{"formula": "HfNbN₂", "sg": "P3̄m1", "case": "(112̄0) face, 4.5 Å film", "xc": "DFT-LDA", "average nearest-neighbour interatomic distance [Å]": 2.037, "extent of the slab's atomic coordinates along the surface normal [Å]": 2.931, "minimum distance between any two atoms [Å]": 1.970}
{"formula": "TaIrTe4", "sg": "Pmn21", "case": "sheet, 2 layers", "xc": "PBE+D3(BJ)", "average nearest-neighbour interatomic distance [Å]": 2.702, "z_max − z_min of the atomic positions [Å]": 10.54, "avg. interlayer spacing [Å]": 6.519}
{"formula": "PbSn₄Se₅", "sg": "I4/mmm", "case": "(1 0 0) face, 6.3 Å film", "xc": "DFT (PBEsol)", "average nearest-neighbour interatomic distance [Å]": 2.837, "extent of the slab's atomic coordinates along the surface normal [Å]": 4.150, "minimum distance between any two atoms [Å]": 2.703}
{"formula": "GaAlSbBi", "sg": "R3m", "case": "(112̄0) face, 4.5 Å film", "xc": "DFT (PBE)", "average nearest-neighbour interatomic distance [Å]": 2.681, "extent of the slab's atomic coordinates along the surface normal [Å]": 3.022, "minimum distance between any two atoms [Å]": 2.648}
{"formula": "CoMn", "sg": "Pm3̄m", "case": "(1 1 0) face, 9.9 Å film", "xc": "DFT (PBEsol)", "average nearest-neighbour interatomic distance [Å]": 2.376, "extent of the slab's atomic coordinates along the surface normal [Å]": 8.025, "minimum distance between any two atoms [Å]": 2.306}
{"formula": "PtPdSe₄", "sg": "P2₁/c", "case": "(0 1 0) face, 8.7 Å film", "xc": "DFT (PBEsol)", "average nearest-neighbour interatomic distance [Å]": 2.421, "extent of the slab's atomic coordinates along the surface normal [Å]": 6.529, "minimum distance between any two atoms [Å]": 2.394}
{"formula": "NaHg₂", "sg": "P6/mmm", "case": "(101̄0) face, 9.0 Å film", "xc": "DFT (PBE)", "average nearest-neighbour interatomic distance [Å]": 3.171, "extent of the slab's atomic coordinates along the surface normal [Å]": 7.889, "minimum distance between any two atoms [Å]": 3.064}
{"formula": "TiPtSi₂", "sg": "Pmn2₁", "case": "(1 0 0) face, 5.3 Å film", "xc": "DFT (PBEsol)", "average nearest-neighbour interatomic distance [Å]": 2.467, "extent of the slab's atomic coordinates along the surface normal [Å]": 3.836, "minimum distance between any two atoms [Å]": 2.385}
{"formula": "D022 vanadium trialuminide", "sg": "I4/mmm", "case": "(1 0 0) face, 3.8 Å film", "xc": "DFT (PBE)", "average nearest-neighbour interatomic distance [Å]": 2.659, "extent of the slab's atomic coordinates along the surface normal [Å]": 1.930, "minimum distance between any two atoms [Å]": 2.616}
{"formula": "InGaSeTe", "sg": "P3m1", "case": "ultrathin sheet, 2 layers", "xc": "PBE+D3(BJ)", "average nearest-neighbour interatomic distance [Å]": 2.643, "z_max − z_min of the atomic positions [Å]": 13.69, "avg. interlayer spacing [Å]": 8.594}
{"formula": "In2GaPAs2", "sg": "Imm2", "case": "(010) surface, 6.2 Å film", "xc": "DFT (PBEsol)", "average nearest-neighbour interatomic distance [Å]": 2.517, "extent of the slab's atomic coordinates along the surface normal [Å]": 4.830, "minimum distance between any two atoms [Å]": 2.405}
{"formula": "ReSTe", "sg": "F-43m", "case": "(001) surface, 15.3 Å film", "xc": "DFT (PBE)", "average nearest-neighbour interatomic distance [Å]": 2.488, "extent of the slab's atomic coordinates along the surface normal [Å]": 13.44, "minimum distance between any two atoms [Å]": 2.284}
{"formula": "TiNiSi", "sg": "P4/nmm", "case": "(1 0 0) face, 5.4 Å film", "xc": "DFT (PBE)", "average nearest-neighbour interatomic distance [Å]": 2.391, "extent of the slab's atomic coordinates along the surface normal [Å]": 3.794, "minimum distance between any two atoms [Å]": 2.299}
{"formula": "GaAlSe₃", "sg": "Cc", "case": "(0 1 0) face, 13.7 Å film", "xc": "DFT (PBE)", "average nearest-neighbour interatomic distance [Å]": 2.390, "extent of the slab's atomic coordinates along the surface normal [Å]": 11.86, "minimum distance between any two atoms [Å]": 2.330}
{"formula": "Sr₄CuCoN₄", "sg": "C2/m", "case": "(1 0 0) face, 6.2 Å film", "xc": "r2SCAN meta-GGA", "average nearest-neighbour interatomic distance [Å]": 2.106, "extent of the slab's atomic coordinates along the surface normal [Å]": 3.817, "minimum distance between any two atoms [Å]": 1.668}
{"formula": "NbIrGe", "sg": "Pnma", "case": "(0 0 1) face, 3.7 Å film", "xc": "DFT (PBE)", "average nearest-neighbour interatomic distance [Å]": 2.571, "extent of the slab's atomic coordinates along the surface normal [Å]": 2.731, "minimum distance between any two atoms [Å]": 2.549}
{"formula": "rutile TiO2", "sg": "P42/mnm", "case": "(101) surface, 7.4 Å film", "xc": "DFT (PBEsol)", "average nearest-neighbour interatomic distance [Å]": 1.851, "extent of the slab's atomic coordinates along the surface normal [Å]": 6.322, "minimum distance between any two atoms [Å]": 1.785}
{"formula": "B1 scandium nitride", "case": "(0 0 1) face, 18.1 Å film", "xc": "DFT (PBE)", "average nearest-neighbour interatomic distance [Å]": 2.227, "extent of the slab's atomic coordinates along the surface normal [Å]": 15.71, "minimum distance between any two atoms [Å]": 2.184}
{"formula": "SnMoSSe₃", "sg": "Cm", "case": "ultrathin sheet, 1 layer", "xc": "PBE+D3(BJ)", "average nearest-neighbour interatomic distance [Å]": 2.530, "z_max − z_min of the atomic positions [Å]": 3.361, "unit-cell parameter a [Å]": 6.700, "unit-cell parameter b [Å]": 13.05}
{"formula": "MnP-type platinum silicide", "case": "(0 1 0) face, 9.1 Å film", "xc": "DFT (PBE)", "average nearest-neighbour interatomic distance [Å]": 2.396, "extent of the slab's atomic coordinates along the surface normal [Å]": 7.216, "minimum distance between any two atoms [Å]": 2.355}
{"formula": "D03 Fe₃Ni", "case": "(1 1 0) face, 7.9 Å film", "xc": "DFT (PBEsol)", "average nearest-neighbour interatomic distance [Å]": 2.394, "extent of the slab's atomic coordinates along the surface normal [Å]": 5.945, "minimum distance between any two atoms [Å]": 2.365}
{"formula": "AlGa₅Se₆", "case": "ultrathin sheet", "xc": "DFT (PBE)", "average nearest-neighbour interatomic distance [Å]": 2.477, "z_max − z_min of the atomic positions [Å]": 4.848, "unit-cell parameter a [Å]": 6.603, "average distance between Ga and its 4 nearest neighbours [Å]": 2.501, "average distance between Al and its 4 nearest neighbours [Å]": 2.470}
{"formula": "Si₂CGe", "sg": "P4̄m2", "case": "(1 0 0) face, 12.2 Å film", "xc": "DFT (PBEsol)", "average nearest-neighbour interatomic distance [Å]": 2.058, "extent of the slab's atomic coordinates along the surface normal [Å]": 12.06, "minimum distance between any two atoms [Å]": 1.836}
{"formula": "LiBiBr₄", "sg": "C2/m", "case": "ultrathin sheet, 1 layer", "xc": "PBE+D3(BJ)", "average nearest-neighbour interatomic distance [Å]": 2.790, "z_max − z_min of the atomic positions [Å]": 3.405, "unit-cell parameter a [Å]": 4.050, "unit-cell parameter b [Å]": 6.935}
{"formula": "CoCu2", "sg": "P-3m1", "case": "(0001) surface, 6.3 Å film", "xc": "DFT (PBE)", "average nearest-neighbour interatomic distance [Å]": 2.520, "extent of the slab's atomic coordinates along the surface normal [Å]": 4.174, "minimum distance between any two atoms [Å]": 2.520}
{"formula": "PbFBr", "sg": "P4/nmm", "case": "sheet, 2 layers", "xc": "rev-vdW-DF2", "average nearest-neighbour interatomic distance [Å]": 2.760, "z_max − z_min of the atomic positions [Å]": 13.51, "avg. interlayer spacing [Å]": 7.879}
{"formula": "Sb₂SSeTe", "sg": "P2₁/m", "case": "ultrathin sheet, 2 layers", "xc": "PBE+D3(BJ)", "average nearest-neighbour interatomic distance [Å]": 2.760, "z_max − z_min of the atomic positions [Å]": 17.07, "avg. interlayer spacing [Å]": 9.739}
{"formula": "MgCd₂SeTe₂", "sg": "Cm", "case": "(0 1 0) face, 6.7 Å film", "xc": "r2SCAN meta-GGA", "average nearest-neighbour interatomic distance [Å]": 2.645, "extent of the slab's atomic coordinates along the surface normal [Å]": 5.008, "minimum distance between any two atoms [Å]": 2.499}
{"formula": "Ta₂ZrN₃", "sg": "P6̄2m", "case": "(101̄0) face, 9.2 Å film", "xc": "DFT (PBE)", "average nearest-neighbour interatomic distance [Å]": 2.074, "extent of the slab's atomic coordinates along the surface normal [Å]": 8.465, "minimum distance between any two atoms [Å]": 1.931}
{"formula": "MnZnS₂", "sg": "P3m1", "case": "(112̄0) face, 7.7 Å film", "xc": "r2SCAN meta-GGA", "remark": "not the ground state", "average nearest-neighbour interatomic distance [Å]": 2.307, "extent of the slab's atomic coordinates along the surface normal [Å]": 6.207, "minimum distance between any two atoms [Å]": 2.244}
{"formula": "Si₃C₂Ge", "sg": "I4̄m2", "case": "(1 0 0) face, 4.9 Å film", "xc": "DFT (PBE)", "average nearest-neighbour interatomic distance [Å]": 1.961, "extent of the slab's atomic coordinates along the surface normal [Å]": 4.672, "minimum distance between any two atoms [Å]": 1.833}
{"formula": "PtNiSi₂", "sg": "Pmn2₁", "case": "(1 0 0) face, 5.2 Å film", "xc": "DFT-LDA", "average nearest-neighbour interatomic distance [Å]": 2.276, "extent of the slab's atomic coordinates along the surface normal [Å]": 3.378, "minimum distance between any two atoms [Å]": 2.212}